WMn2Ba3O9 (space group P-3m1), neutral Mn vacancy defect, supercell of 30 atoms | r²SCAN | total magnetic moment per cell: 9 Bohr magnetons | maximum site-projected spin moment: 2.695 Bohr magnetons
InAgFr2Cl6 (space group Fm-3m), neutral In vacancy defect, supercell of 40 atoms | GGA-PBEsol (remark: doubtful: the moment doesn't fit the electron count, so bands are partly filled on this k-mesh) | total magnetic moment per cell: 1.75 Bohr magnetons | maximum site-projected spin moment: 0.193 Bohr magnetons
WBaO4 (space group C2/c), Sn substitutional on W, 1-in-4 replacement | vdW-DF | total magnetic moment per cell: 2 Bohr magnetons | maximum site-projected spin moment: 0.758 Bohr magnetons
FeLiO3 (space group R-3), neutral H interstitial, supercell of 40 atoms | WC (remark: doubtful: the moment doesn't fit the electron count, so bands are partly filled on this k-mesh) | total magnetic moment per cell: 0.626 Bohr magnetons | maximum site-projected spin moment: 2.140 Bohr magnetons
wolframite-type MoNiO4, Ir substitutional on Ni, 1-in-4 replacement | r²SCAN (remark: not the ground state) | total magnetic moment per cell: 5 Bohr magnetons | maximum site-projected spin moment: 1.610 Bohr magnetons
Ca9Sn3O2 (space group P-3m1), Ga substituting for Sn (site 2 of 2), 1 in 6 | GGA-PBEsol (remark: doubtful: the moment doesn't fit the electron count, so bands are partly filled on this k-mesh) | total magnetic moment per cell: 0.750 Bohr magnetons | maximum site-projected spin moment: 0.088 Bohr magnetons
RbO4Br (space group Pnma), neutral H interstitial, supercell of 48 atoms | MS0 | total magnetic moment per cell: 1 Bohr magnetons | maximum site-projected spin moment: 0.563 Bohr magnetons
Na2RbCsSe2 (space group P4mm), neutral Rb vacancy defect, supercell of 24 atoms | AM05 (remark: doubtful: the moment doesn't fit the electron count, so bands are partly filled on this k-mesh) | total magnetic moment per cell: 0.741 Bohr magnetons | maximum site-projected spin moment: 0.111 Bohr magnetons